Calculated properties

amorphous InGaZnO4, Ga atom (bonded to 4 O; 3.89 Å from the defect) at an O vacancy (charge 0; the missing O was bonded to 2 In and 1 Ga; nearest metals In at 1.9 Å, In at 1.9 Å, Ga at 3.0 Å, In at 3.1 Å and Ga at 3.5 Å) by r2SCAN (remark: such values missed their lab check; a learned potential made the glass) => C_Q(⁷¹Ga) 15.4 MHz, asymmetry η$_{Q}$ of the quadrupole coupling tensor 0.80